First-principles data

With rev-vdW-DF2, we obtain for the reaction Mo((CH3)3CN)2(N(CH3)2)2* → Mo((CH3)3CN)2(N(CH3)2)* + N(CH3)2* on Mo(321) precovered with 7.8 H per nm² (1.67 nm² cell) (remark: the barrier may be far too high, as the path may not begin at the reactant's lowest pose; the saddle has no imaginary mode on a rigid slab) a Mo-N distance in the transition state (breaking bond) of 3.06 Å, a net Bader charge on the adsorbate in the transition state of -1.88 e and a zero-point correction to the forward barrier of -0.01 eV.